Task: estimate the HSE06 result for niobium at the zinc position in ZnTe.
Answer: minimum Nb–Te interatomic distance in charge state +1 2.72 Å, magnitude of the Nb displacement from its lattice site for defect charge +1 0.09 Å, minimum Nb–Te interatomic distance in charge state -2 2.60 Å and magnitude of the Nb displacement from its lattice site for defect charge -2 0.83 Å